DFT results

r2SCAN+rVV10//rev-vdW-DF2 predicts that Pt adatom on Si-terminated PtSi(011) (axes b < a < c) at an Cl precoverage of 5.1 nm⁻² (1.58 nm² surface supercell) (remark: the same calculation in rev-vdW-DF2 missed its lab check on clean surfaces; the surface itself rearranges) has a formation energy with solid elemental Pt as reference of 1.02 eV and an E_ads − E_ads(clean surface), positive if weaker of 0.51 eV.
RPBE//rev-vdW-DF2 predicts that CH₂CH₂OH* on tmm-precovered Ru(0001) (2.9 tmm/nm²) (1.02 nm² cell, tmm: trimethylenemethane) (remark: the same calculation in rev-vdW-DF2 missed its lab check on clean surfaces) has a reaction energy to form it from the gases CH₄, H₂O and H₂ of 4.19 eV and an E_ads − E_ads(clean surface), positive if weaker of 1.68 eV.
r2SCAN+rVV10//rev-vdW-DF2 predicts that CH3O adsorbed on Mo(110) precovered with 1.7 C6H6 per nm² (1.75 nm² cell) (remark: the same calculation in rev-vdW-DF2 missed its lab check on clean surfaces) has a reaction energy to form it from the gases CH₄, H₂O and H₂ of -0.42 eV.
r²SCAN predicts that a near-interface V_Si at the polar faces of 4H-SiC under nitrided SiO₂ (3.2 Å into the 4H-SiC from interface 1, the Si face, (0001), of 4H-SiC against nitrided SiO2, at a site bonded to 4 C, Fermi level at the VBM of 4H-SiC, against Si) (remark: one site in one model; the defect moves or rebonds away from this site; its rebonding leaves an atom further out short of a bond; not checked against measurements) has an E_form(q = +2) of 4.76 eV and an E_form(q = +1) of 5.40 eV.
HISS predicts that a W vacancy near the amorphous HfO₂/monolayer WSe₂ interface (3.2 Å into the monolayer WSe2 from interface 2, at a site bonded to 6 Se, Fermi level at the VBM of monolayer WSe2, against bcc W) (remark: one site in one model; the carrier is trapped on other atoms nearby; not converged with the cell's size; a hybrid's energy for a metal is a doubtful reference; not checked against measurements) has an E_form(q = -3) of 7.84 eV and an E_form(q = -4) of 9.32 eV.
rev-vdW-DF2 gives Al(acac)Cl adsorbed on Al/Ru-terminated RuAl(110) (acac: acetylacetonate) (remark: this method missed its lab check) a formation energy referenced to solid Al and gas-phase CH₄, H₂O, HCl and H₂ of 0.12 eV.
HSE gives a-SnO₂ with interstitial H (mean over 12 sites with 1 neighbouring Sn, EF at the conduction-band minimum, referenced to ½H₂) (remark: a learned potential made the glass; not checked against measurements) a formation energy in charge state -1 (hydride configurations only for charge -1) of 1.63 eV.
rev-vdW-DF2 predicts that atomic H adsorbed on Si-terminated Mo3Si(110) precovered with 17.7 Mo per nm² (1.35 nm² cell) (remark: this method missed its lab check on clean surfaces) has a ΔEf (vs. H₂(g)) of -1.02 eV and an E_ads − E_ads(clean surface), positive if weaker of -0.93 eV.
HISS predicts that an O vacancy near the interface of orthorhombic HfO2(100) on amorphous SiO2 (4.6 Å into the amorphous SiO2 from interface 2, at a site bonded to 2 Si, Fermi level at the VBM of orthorhombic HfO2, against O2 molecules) (remark: one site in one model; not checked against measurements) has an E_form(q = +1) of 4.29 eV and an E_form(q = 0) of 5.71 eV.
r²SCAN gives oxygen vacancy (V_O) in amorphous indium tantalum oxide with In:Ta = 5:1 (site-averaged, EF at the CBM, relative to ½O₂) (remark: a learned potential made the glass; not checked against measurements; single trapped electrons weren't searched, and may be lower in hybrids; some of its traps are shallow in r2SCAN, and may ionise in a larger cell; at some sites another trap is over 1 eV lower) an E_form, charge state 0 of 3.58 eV.
HISS gives a-In-Ga-Zn-O (In:Ga:Zn = 5:1:6) containing an O_i defect (at a site where it rests at charge 0 as a peroxide ion, with O bonded to Ga at 1.88 Å, In at 2.37 Å, and O bonded to Zn at 2.01 Å, Zn at 2.12 Å, In at 2.36 Å, Fermi level at the conduction band minimum, against ½O2) (remark: a learned potential made the glass; not checked against measurements, and a related check on crystals missed; a single hole may be bound too weakly; one site in one model; includes a lasting rearrangement of the glass) an E_form, charge state -1 of 0.07 eV.
HISS predicts that interstitial H near the Si(001)/Si₂N₂O interface (interface 1, 5.6 Å into the Si, coordinated by 2 Si in charge state +1 and 1 Si in charge state -1, Fermi level at the valence-band maximum of Si, relative to the H₂ molecule) (remark: one site in one model; not checked against measurements) has an E_form(q = +1) of 0.61 eV and an E_form(q = 0) of 1.81 eV.